Computed values

Within r²SCAN, rock salt tantalum(IV) carbide (Fm-3m) (+1.2% uniaxial deformation along [001]) is found to have an in-plane ρ0 × λ (⊥ c) of 7.017 10⁻¹⁶ Ω m², a (ρλ)_c of 7.144 10⁻¹⁶ Ω m², a ΔE vs. the undeformed cell of 2.883 meV per atom and an axial stress under uniaxial loading (tensile positive) of 7.230 GPa.